First-principles data

When an O atom (bonded to 3 Ga; 3.03 Å from the defect) at an O vacancy (charge 0; the missing O was bonded to 1 In and 2 Ga; nearest metals Ga at 1.5 Å, Ga at 1.7 Å, In at 2.2 Å, Ga at 3.5 Å and Ga at 3.6 Å) in amorphous In-Ga mixed oxide with a molar In-to-Ga ratio of 1:5 is calculated with r2SCAN meta-GGA (remark: not checked against measurements; a learned potential made the glass; with the core hole its sign may differ), the O 1s BE shift (initial state only) vs. mean O BE of the defect-free film is 0.39 eV and the initial-state O 1s core-level binding energy shift relative to the same atom in the defect-free structure is -0.03 eV.
When an O atom (bonded to 2 Ga; to 3 Ga without the defect; 2.42 Å from the defect) at an O vacancy (charge +2; the missing O was bonded to 3 Ga; nearest metals Ga at 1.9 Å, Ga at 2.8 Å, Ga at 2.9 Å, Ga at 3.1 Å and Ga at 3.6 Å) in amorphous Ga-Zn mixed oxide with a molar Ga-to-Zn ratio of 5:1 is calculated with r2SCAN meta-GGA (remark: not checked against measurements; a learned potential made the glass; includes a lasting rearrangement of the glass; without the cell's charged background, about 0.2 eV higher per unit of positive charge; with the core hole its sign may differ), the O 1s BE shift (initial state only) vs. mean O BE of the defect-free film is -1.04 eV and the initial-state O 1s core-level binding energy shift relative to the same atom in the defect-free structure is -1.28 eV.
We ran r2SCAN meta-GGA on an O atom (bonded to 3 In and 2 Zn; to 3 In and 1 Zn without the defect; 3.14 Å from the defect) at an O vacancy holding one H (charge +1; as H on metal; the missing O was bonded to 1 In and 3 Zn; nearest metals In at 2.0 Å, Zn at 2.1 Å, Zn at 2.3 Å, Zn at 3.1 Å and Zn at 3.2 Å) in amorphous In-Zn mixed oxide with a molar In-to-Zn ratio of 1:5 (remark: not checked against measurements; a learned potential made the glass; without the cell's charged background, about 0.2 eV higher per unit of positive charge; with the core hole its sign may differ) and found that its O 1s BE shift (initial state only) vs. mean O BE of the defect-free film is 0.12 eV and its initial-state O 1s core-level binding energy shift relative to the same atom in the defect-free structure is -0.04 eV.
We ran r2SCAN meta-GGA on an O atom (bonded to 3 In; to 4 In without the defect; 1.58 Å from the defect) at interstitial H (charge -1; as a hydroxyl; nearest metals In at 2.3 Å, Zn at 2.3 Å, Zn at 2.6 Å, In at 2.7 Å and In at 2.8 Å) in amorphous In-Ga-Zn oxide (In:Ga:Zn = 3:1:1) (remark: not checked against measurements; a learned potential made the glass; it may ionize in a larger cell; metals trap two of the electrons, and in HSE06 such forms are almost never as stable as charge +1; without the cell's charged background, about 0.2 eV higher per unit of positive charge; with the core hole its sign may differ) and found that its O 1s BE shift (initial state only) vs. mean O BE of the defect-free film is 0.01 eV and its initial-state O 1s core-level binding energy shift relative to the same atom in the defect-free structure is -0.35 eV.
When an O atom (bonded to 2 In and 2 Ga; 2.79 Å from the defect) at interstitial H (charge +1; as a hydroxyl; nearest metals Ga at 2.4 Å, Ga at 2.7 Å, In at 2.8 Å, In at 2.8 Å and In at 2.8 Å) in amorphous In-Ga mixed oxide with a molar In-to-Ga ratio of 1:1 is calculated with r2SCAN meta-GGA (remark: not checked against measurements; a learned potential made the glass; without the cell's charged background, about 0.2 eV higher per unit of positive charge; with the core hole its sign may differ), the O 1s BE shift (initial state only) vs. mean O BE of the defect-free film is 0.63 eV and the initial-state O 1s core-level binding energy shift relative to the same atom in the defect-free structure is 0.16 eV.
When an O atom (bonded to 3 Ga; 3.33 Å from the defect) at an O vacancy (charge 0; the missing O was bonded to 3 Ga; nearest metals Ga at 1.6 Å, Ga at 2.0 Å, Ga at 2.1 Å, In at 3.3 Å and Ga at 3.4 Å) in amorphous In-Ga mixed oxide with a molar In-to-Ga ratio of 1:2 is calculated with r2SCAN meta-GGA (remark: not checked against measurements; a learned potential made the glass; includes a lasting rearrangement of the glass; with the core hole its sign may differ), the O 1s BE shift (initial state only) vs. mean O BE of the defect-free film is 0.50 eV and the initial-state O 1s core-level binding energy shift relative to the same atom in the defect-free structure is 0.28 eV.
When an O atom (bonded to 3 Ga; 3.64 Å from the defect) (the higher in shift of 2 such) at interstitial H (charge +1; as a hydroxyl; nearest metals Ga at 2.3 Å, Ga at 2.4 Å, Ga at 2.6 Å, Ga at 3.3 Å and Ga at 3.3 Å) in amorphous Ga-Zn mixed oxide with a molar Ga-to-Zn ratio of 2:1 is calculated with r2SCAN meta-GGA (remark: not checked against measurements; a learned potential made the glass; without the cell's charged background, about 0.2 eV higher per unit of positive charge; with the core hole its sign may differ), the O 1s BE shift (initial state only) vs. mean O BE of the defect-free film is 0.51 eV and the initial-state O 1s core-level binding energy shift relative to the same atom in the defect-free structure is -0.03 eV.
When an O atom (bonded to 2 Ga and 1 Zn; 2.92 Å from the defect) at an O vacancy (charge 0; the missing O was bonded to 1 In, 1 Ga and 1 Zn; nearest metals Ga at 1.6 Å, Zn at 1.6 Å, In at 1.9 Å, Ga at 3.5 Å and Ga at 3.6 Å) in a-InGaZnO4 obtained at a quenching rate of 3 K ps⁻¹ is calculated with r2SCAN meta-GGA (remark: not checked against measurements; a learned potential made the glass; with the core hole its sign may differ), the O 1s BE shift (initial state only) vs. mean O BE of the defect-free film is -0.02 eV and the initial-state O 1s core-level binding energy shift relative to the same atom in the defect-free structure is -0.13 eV.
We ran r2SCAN meta-GGA on an O atom (bonded to 1 In, 1 Ga and 2 Zn; 2.36 Å from the defect) at an O vacancy holding one H (charge -1; as H on metal; the missing O was bonded to 2 Ga and 1 Zn; nearest metals Ga at 1.6 Å, Zn at 1.7 Å, Ga at 1.9 Å, Ga at 2.9 Å and Zn at 3.4 Å) in amorphous In-Ga-Zn-O (In:Ga:Zn = 1:3:2) (remark: not checked against measurements; a learned potential made the glass; it may ionize in a larger cell; metals trap two of the electrons, and in HSE06 such forms are almost never as stable as charge +1; without the cell's charged background, about 0.2 eV higher per unit of positive charge; with the core hole its sign may differ) and found that its O 1s BE shift (initial state only) vs. mean O BE of the defect-free film is -0.07 eV and its initial-state O 1s core-level binding energy shift relative to the same atom in the defect-free structure is -0.03 eV.
When an O atom (neighbours Zn at 1.94 Å (which has 4 O), Zn at 1.98 Å (4 O), In at 2.21 Å (6 O), In at 2.26 Å (5 O); 2.57 Å from the defect) at interstitial H (charge -1; as H on metal; nearest metals Zn at 1.7 Å, In at 2.0 Å, Zn at 2.5 Å, Zn at 3.2 Å and In at 3.3 Å) in amorphous In-Zn mixed oxide with a molar In-to-Zn ratio of 5:1 is calculated with r2SCAN meta-GGA (remark: not checked against measurements; a learned potential made the glass; usually not the lowest form at this charge; without the cell's charged background, about 0.2 eV higher per unit of positive charge; with the core hole its sign may differ), the O 1s BE shift (initial state only) vs. mean O BE of the defect-free film is -0.28 eV and the initial-state O 1s core-level binding energy shift relative to the same atom in the defect-free structure is -0.24 eV.
We ran r2SCAN meta-GGA on an O vacancy holding two H (charge +2) in amorphous In-Ga-Zn-O (In:Ga:Zn = 1:1:2) (remark: not checked against measurements; a learned potential made the glass; without the cell's charged background, about 0.2 eV higher per unit of positive charge; with the core hole its sign may differ; some sites include a lasting rearrangement of the glass) and found that its initial-state O 1s BE shift (avg. over non-OH O within 4 Å of the defect vs. same atoms without it, avg. of 8 sites) is 0.19 eV, its minimum over 8 defect sites of the mean initial-state O 1s core-level binding-energy shift of non-hydroxyl O atoms within 4 Å of the defect, relative to the same atoms without the defect is 0.02 eV and its initial-state O 1s BE shift (avg. over non-OH O within 4 Å of the defect vs. same atoms without it, max. of 8 sites) is 0.29 eV.
We ran r2SCAN meta-GGA on an O atom (bonded to 3 Ga; to 4 Ga without the defect; 2.88 Å from the defect) at interstitial H (charge -1; as H on metal; nearest metals Ga at 1.5 Å, Ga at 2.5 Å, Ga at 2.8 Å, Ga at 3.2 Å and Ga at 3.4 Å) in glassy Ga2O3 (remark: not checked against measurements; a learned potential made the glass; usually not the lowest form at this charge; without the cell's charged background, about 0.2 eV higher per unit of positive charge; with the core hole its sign may differ) and found that its O 1s BE shift (initial state only) vs. mean O BE of the defect-free film is -0.42 eV and its initial-state O 1s core-level binding energy shift relative to the same atom in the defect-free structure is -0.61 eV.
We ran r2SCAN meta-GGA on an O atom (neighbours Ga at 1.93 Å (which has 5 O), In at 2.16 Å (5 O), In at 2.20 Å (6 O), In at 2.25 Å (5 O); 2.39 Å from the defect) at an O vacancy holding one H (charge +1; as H on metal; the missing O was bonded to 2 In and 2 Ga; nearest metals Ga at 2.0 Å, In at 2.0 Å, In at 2.2 Å, Ga at 2.5 Å and Ga at 3.7 Å) in amorphous In-Ga oxide (In:Ga = 2:1) (remark: not checked against measurements; a learned potential made the glass; without the cell's charged background, about 0.2 eV higher per unit of positive charge; with the core hole its sign may differ) and found that its O 1s BE shift (initial state only) vs. mean O BE of the defect-free film is 0.47 eV and its initial-state O 1s core-level binding energy shift relative to the same atom in the defect-free structure is 0.30 eV.
When an O atom (neighbours Ga at 1.93 Å (which has 5 O), In at 2.12 Å (6 O), In at 2.16 Å (6 O), In at 2.33 Å (5 O); 2.7 Å from the defect) at an O vacancy holding one H (charge +1; as H on metal; the missing O was bonded to 3 In and 1 Ga; nearest metals In at 2.1 Å, Ga at 2.2 Å, In at 2.2 Å, In at 2.5 Å and In at 3.4 Å) in amorphous In-Ga oxide (In:Ga = 3:1) is calculated with r2SCAN meta-GGA (remark: not checked against measurements; a learned potential made the glass; without the cell's charged background, about 0.2 eV higher per unit of positive charge; with the core hole its sign may differ), the O 1s BE shift (initial state only) vs. mean O BE of the defect-free film is 0.24 eV and the initial-state O 1s core-level binding energy shift relative to the same atom in the defect-free structure is 0.45 eV.
We ran r2SCAN meta-GGA on an O atom (bonded to 1 Ga and 3 Zn; 3.66 Å from the defect) at interstitial H (charge +1; as a hydroxyl; nearest metals Zn at 2.3 Å, Zn at 2.4 Å, Zn at 2.4 Å, Ga at 2.6 Å and Zn at 3.1 Å) in amorphous Ga-Zn mixed oxide with a molar Ga-to-Zn ratio of 1:5 (remark: not checked against measurements; a learned potential made the glass; includes a lasting rearrangement of the glass; without the cell's charged background, about 0.2 eV higher per unit of positive charge; with the core hole its sign may differ) and found that its O 1s BE shift (initial state only) vs. mean O BE of the defect-free film is 0.31 eV and its initial-state O 1s core-level binding energy shift relative to the same atom in the defect-free structure is 0.10 eV.
We ran r2SCAN meta-GGA on an O atom (bonded to 2 In, 1 Ga and 1 Zn; 3.54 Å from the defect) at interstitial H (charge +1; as a hydroxyl; nearest metals Ga at 2.2 Å, Zn at 2.4 Å, Ga at 2.7 Å, In at 2.8 Å and In at 2.9 Å) in amorphous In-Ga-Zn oxide (In:Ga:Zn = 1:4:1) (remark: not checked against measurements; a learned potential made the glass; without the cell's charged background, about 0.2 eV higher per unit of positive charge; with the core hole its sign may differ) and found that its O 1s BE shift (initial state only) vs. mean O BE of the defect-free film is -0.20 eV and its initial-state O 1s core-level binding energy shift relative to the same atom in the defect-free structure is 0.06 eV.
When an O atom (bonded to 3 In and 1 Zn; to 2 In and 1 Zn without the defect; 2.67 Å from the defect) at interstitial H (charge -1; as H on metal; nearest metals In at 2.0 Å, In at 2.1 Å, In at 2.8 Å, In at 3.0 Å and Zn at 3.0 Å) in amorphous In-Zn oxide (In:Zn = 2:1) is calculated with r2SCAN meta-GGA (remark: not checked against measurements; a learned potential made the glass; usually not the lowest form at this charge; includes a lasting rearrangement of the glass; without the cell's charged background, about 0.2 eV higher per unit of positive charge; with the core hole its sign may differ), the O 1s BE shift (initial state only) vs. mean O BE of the defect-free film is -0.18 eV and the initial-state O 1s core-level binding energy shift relative to the same atom in the defect-free structure is -0.01 eV.
We ran r2SCAN meta-GGA on an O atom (bonded to 1 In and 3 Zn; 2.50 Å from the defect) at interstitial H (charge -1; as a hydroxyl; nearest metals Zn at 2.5 Å, In at 2.8 Å, Zn at 2.9 Å, Zn at 3.1 Å and In at 3.1 Å) in amorphous In-Zn mixed oxide with a molar In-to-Zn ratio of 1:2 (remark: not checked against measurements; a learned potential made the glass; it may ionize in a larger cell; metals trap two of the electrons, and in HSE06 such forms are almost never as stable as charge +1; without the cell's charged background, about 0.2 eV higher per unit of positive charge; with the core hole its sign may differ) and found that its O 1s BE shift (initial state only) vs. mean O BE of the defect-free film is -0.37 eV and its initial-state O 1s core-level binding energy shift relative to the same atom in the defect-free structure is 0.15 eV.
When an O atom (bonded to 4 In; 3.53 Å from the defect) at interstitial H (charge +1; as a hydroxyl; nearest metals In at 2.4 Å, In at 2.6 Å, In at 2.7 Å, Ga at 2.8 Å and Ga at 2.8 Å) in amorphous In-Ga-Zn-O (In:Ga:Zn = 4:1:1) is calculated with r2SCAN meta-GGA (remark: not checked against measurements; a learned potential made the glass; includes a lasting rearrangement of the glass; without the cell's charged background, about 0.2 eV higher per unit of positive charge; with the core hole its sign may differ), the O 1s BE shift (initial state only) vs. mean O BE of the defect-free film is -0.56 eV and the initial-state O 1s core-level binding energy shift relative to the same atom in the defect-free structure is 0.04 eV.
When an O atom (bonded to 1 Ga and 3 Zn; 3.54 Å from the defect) at an O vacancy holding two H (charge +2; as one H on metal and a hydroxyl; the missing O was bonded to 1 Ga and 3 Zn; nearest metals Ga at 1.7 Å, Zn at 2.3 Å, Zn at 2.8 Å, Zn at 3.0 Å and Zn at 3.4 Å) in amorphous Ga-Zn mixed oxide with a molar Ga-to-Zn ratio of 1:2 is calculated with r2SCAN meta-GGA (remark: not checked against measurements; a learned potential made the glass; without the cell's charged background, about 0.2 eV higher per unit of positive charge; with the core hole its sign may differ), the O 1s BE shift (initial state only) vs. mean O BE of the defect-free film is 0.43 eV and the initial-state O 1s core-level binding energy shift relative to the same atom in the defect-free structure is 0.13 eV.
When an O atom (bonded to 2 In and 2 Zn; 3.96 Å from the defect) at interstitial H (charge -1; as a hydroxyl; nearest metals Ga at 2.4 Å, Ga at 2.5 Å, In at 2.6 Å, In at 2.9 Å and Ga at 3.3 Å) in amorphous In-Ga-Zn oxide (In:Ga:Zn = 3:2:1) is calculated with r2SCAN meta-GGA (remark: not checked against measurements; a learned potential made the glass; metals trap two of the electrons, and in HSE06 such forms are almost never as stable as charge +1; without the cell's charged background, about 0.2 eV higher per unit of positive charge; with the core hole its sign may differ), the O 1s BE shift (initial state only) vs. mean O BE of the defect-free film is -0.12 eV and the initial-state O 1s core-level binding energy shift relative to the same atom in the defect-free structure is -0.06 eV.
When an O atom (bonded to 2 In and 2 Zn; 2.61 Å from the defect) at interstitial H (charge -1; as a hydroxyl; nearest metals Ga at 2.3 Å, Zn at 2.6 Å, Ga at 2.6 Å, In at 2.8 Å and In at 2.8 Å) in amorphous In-Ga-Zn-O (In:Ga:Zn = 2:1:3) is calculated with r2SCAN meta-GGA (remark: not checked against measurements; a learned potential made the glass; metals trap two of the electrons, and in HSE06 such forms are almost never as stable as charge +1; includes a lasting rearrangement of the glass; without the cell's charged background, about 0.2 eV higher per unit of positive charge; with the core hole its sign may differ), the O 1s BE shift (initial state only) vs. mean O BE of the defect-free film is 0.17 eV and the initial-state O 1s core-level binding energy shift relative to the same atom in the defect-free structure is -0.19 eV.
We ran r2SCAN meta-GGA on an O atom (bonded to 1 Ga and 2 Zn; to 2 Ga and 2 Zn without the defect; 3.39 Å from the defect) at an O vacancy (charge +2; the missing O was bonded to 2 Ga and 1 Zn; nearest metals Ga at 2.0 Å, Ga at 2.4 Å, Zn at 2.7 Å, Ga at 3.5 Å and Ga at 3.7 Å) in amorphous Ga-Zn oxide (Ga:Zn = 1:1) (remark: not checked against measurements; a learned potential made the glass; without the cell's charged background, about 0.2 eV higher per unit of positive charge; with the core hole its sign may differ) and found that its O 1s BE shift (initial state only) vs. mean O BE of the defect-free film is 0.19 eV and its initial-state O 1s core-level binding energy shift relative to the same atom in the defect-free structure is -0.36 eV.
We ran r2SCAN meta-GGA on an O atom (bonded to 1 In, 1 Ga and 1 Zn; 2.86 Å from the defect) at interstitial H (charge -1; as H on metal; nearest metals Zn at 1.6 Å, In at 1.9 Å, Ga at 3.4 Å, Zn at 3.5 Å and Zn at 3.5 Å) in amorphous In-Ga-Zn oxide (In:Ga:Zn = 2:1:2) (remark: not checked against measurements; a learned potential made the glass; usually not the lowest form at this charge; without the cell's charged background, about 0.2 eV higher per unit of positive charge; with the core hole its sign may differ) and found that its O 1s BE shift (initial state only) vs. mean O BE of the defect-free film is -0.19 eV and its initial-state O 1s core-level binding energy shift relative to the same atom in the defect-free structure is 0.07 eV.